Calculated properties

rock-salt NbC in Fm-3m by BLYP → electronic density of states near the Fermi level (within about 0.4 eV) 0.381 states/eV per atom
LaLu3O4Cl4 in I4mm by DFT-PBE (remark: doubtful) → volume per atom 19.4 Å³/atom
Sb2Sn2O7 in Fd-3m by SevenNet-0 (machine-learned potential) → bulk modulus B 163 GPa
α-germanium telluride(11-20) in R3m, 10.4 Å film by DFT-r2SCAN → surface energy per unit area 0.34 J m-2
barium tetrafluorostannate (BaSnF4) in P4/nmm, free-standing 2D crystal, 1 layer by rev-vdW-DF2 → cleavage energy Ecl 0.23 J m-2
thortveitite-type magnesium pyroarsenate(110), 15.5 Å film by DFT-PBE → E_vac − E_VBM 7.59 eV
gallium aluminum indium nitride Ga3AlIn2N6 in P31m by WC → calculated bandgap 1.22 eV
lithium magnesium arsenide LiMgAs in P4/nmm, (100) face, 9.8 Å film by DFT-PBEsol → calculated bandgap 0.00 eV
Tl2HF, free-standing 2D crystal by revPBE (remark: doubtful) → CBM depth below vacuum 2.97 eV
C14 TaMn2(10-10), 4.1 Å film by DFT-r2SCAN (remark: doubtful) → E_vac − EF 4.38 eV
Ir-Cu-Al compound IrCuAl4 in I422, (100) face, 6.1 Å film by DFT-PBE → mean nearest-neighbour distance 2.474 Å, film thickness t from the outermost nuclear positions 5.070 Å, shortest interatomic distance d_min 2.448 Å
moganite (silica), (001) face, 13.7 Å film by DFT (LDA) → CBM depth below vacuum 4.79 eV; vs experimental value: SiO2 (amorphous): electron affinity = 0.9 eV (300 K, approximate)
sodium aluminum telluride NaAlTe2 in Amm2, neutral Al antisite on the Na site, 36-atom cell, from the pure elements by PET-OMat-S (machine-learned potential) (remark: doubtful: it includes the strain energy of another functional's geometry) → formation energy E_f 0.30 eV
Al-Cu compound AlCu in R-3m, (11-20) face, 5.6 Å film by vdW-DF → electronic density of states near the Fermi level (within about 0.2 eV) 0.426 states/eV per atom
D022 TaPd3(100) in I4/mmm, 5.9 Å film by DFT (LDA) (remark: doubtful: it includes the strain energy of another functional's geometry) → surface energy per unit area 2.69 J m-2
Mg2Co in P6222 by DFT-r2SCAN → electronic density of states near the Fermi level (within about 0.4 eV) 0.382 states/eV per atom, electron spin polarization in an energy window around EF -0.39 %, maximum local spin moment 1.403 μ_B